We ran r2SCAN on Mg3Pd4Pt3P2 (Cmmm) and found that its spectral width of the indefinite-permittivity range is 0.00 eV and its average interband ε₂ between 800 and 2500 nm is 35.